Calculated properties

Formula & Space group & Case & Theory & Remark & Result \\
\hline
NbC & Fm-3m & F migration by the interstitial mechanism, at rest F takes a site of C and pushes that atom out & RPBE on rescaled r²SCAN geometries & not checked against measurements & migration energy for three-dimensional diffusion excluding zero-point energy 2.14 eV; energy barrier to diffusion in 3D with zero-point vibrational energy from r2SCAN 2.15 eV \\
C1 V1 & Fm$\bar{3}$m, #225 & diffusion of interstitial fluorine, in its equilibrium configuration F kicks out a host C atom and occupies its site & DFT (r2SCAN) & not checked against measurements; run without spin, though r2SCAN would give the crystal moments; the small cell strains the saddle, raising its energy; a lower path may have been missed & migration energy for three-dimensional diffusion excluding zero-point energy 4.00 eV; migration energy for three-dimensional diffusion including zero-point energy 4.01 eV \\
Ni3 Si1 & Pm$\bar{3}$m, #221 & diffusion of interstitial helium & RPBE on rescaled r²SCAN geometries & not checked against measurements & migration energy for three-dimensional diffusion excluding zero-point energy 0.27 eV; energy barrier to diffusion in 3D with zero-point vibrational energy from r2SCAN 0.25 eV \\
Ni1 Si1 & Pnma, #62 & diffusion of interstitial bromine, in its equilibrium configuration Br kicks out a host Si atom and occupies its site & DFT (r2SCAN) & not checked against measurements; the small cell strains the interstitial, raising its energy; the small cell strains the saddle, raising its energy; reaching this path from the most stable site may cost more & migration energy for three-dimensional diffusion excluding zero-point energy 2.24 eV; migration energy for three-dimensional diffusion including zero-point energy 2.24 eV \\
RhSi & Pnma & C migration by the interstitial mechanism & PBEsol on rescaled r²SCAN geometries & not checked against measurements & migration energy for three-dimensional diffusion excluding zero-point energy 1.21 eV; energy barrier to diffusion in 3D with zero-point vibrational energy from r2SCAN 1.18 eV \\
Si3 Ti5 & P6$_{3}$/mcm, #193 & diffusion of interstitial fluorine & PBEsol on rescaled r²SCAN geometries & not checked against measurements & migration energy for three-dimensional diffusion excluding zero-point energy 4.23 eV; energy barrier to diffusion in 3D with zero-point vibrational energy from r2SCAN 4.23 eV \\
N2 Ta1 Ti1 & I4$_{1}$/amd, #141 & diffusion of interstitial fluorine & RPBE on rescaled r²SCAN geometries & not checked against measurements; the real crystal is probably full of vacancies, unlike this ideal one & migration energy for three-dimensional diffusion excluding zero-point energy 0.90 eV; energy barrier to diffusion in 3D with zero-point vibrational energy from r2SCAN 0.90 eV \\